Computed values

formula  case  functional  remark  calculated change in the band gap on doping (between the host-like band edges) [eV]
ZnO (P63mc) with Mo on 1.39% of the Zn sites (5.9×10²⁰ cm⁻³)  periodic array of neutral dopants, at the undoped r2SCAN lattice, site symmetry 3m, no spin-orbit coupling  TASK on r²SCAN geometries  the same calculation in HSE06 missed its lab check  -0.050
Ge-doped cubic SrTiO₃ (Pm-3m) with 12.5% of the Ti sites substituted (2.1×10²¹ cm⁻³)  periodically repeated neutral dopants, lattice constants fixed at the undoped r2SCAN values, no SOC  TASK on r²SCAN geometries  the same calculation in HSE06 missed its lab check  0.013
anatase TiO2 (I41/amd) with W on 3.12% of the Ti sites (9.1×10²⁰ cm⁻³)  periodic array of neutral dopants, at the undoped r2SCAN lattice, no spin-orbit coupling  TASK on r²SCAN geometries  the same calculation in HSE06 missed its lab check  0.091
F-43m CdTe host with lithium incorporated at 6.25% of the cadmium lattice positions (9.0×10²⁰ cm⁻³)  periodic impurity array (q = 0), undoped r2SCAN+rVV10 latt. params., w/o SOC  TASK on r²SCAN geometries  the same calculation in HSE06 missed its lab check  0.152
heavily hafnium-doped ZnO (P63mc, 6.25% of the zinc replaced, 2.6×10²¹ dopant atoms/cm³)  without spin-orbit coupling, r2SCAN cell size and shape kept as before doping, periodically spaced neutral dopants, local point group 3m  LAK on r²SCAN geometries  the same calculation in HSE06 missed its lab check; another form is close in energy, and other methods may prefer it  -0.151
2H-WSe2 (P63/mmc) with Cl on 1% of the Se sites (3.2×10²⁰ cm⁻³)  bulk layered crystal, periodic array of neutral dopants, at the undoped r2SCAN+rVV10 lattice, no spin-orbit coupling  LAK on r²SCAN+rVV10 geometries  the same calculation in HSE06 missed its lab check  -0.027
heavily antimony-doped GaN (P63mc, 2.78% of the nitrogen replaced, 1.2×10²¹ dopant atoms/cm³)  periodically repeated neutral dopants, lattice constants fixed at the undoped r2SCAN values, no SOC  r²SCAN  the same calculation in HSE06 missed its lab check; other states lie between the host-like edges  0.197
F-43m InAs host with scandium incorporated at 1.56% of the indium lattice positions (2.8×10²⁰ cm⁻³)  periodic impurity array (q = 0), undoped r2SCAN+rVV10 latt. params., w/o SOC  r²SCAN  the same calculation in HSE06 missed its lab check  0.082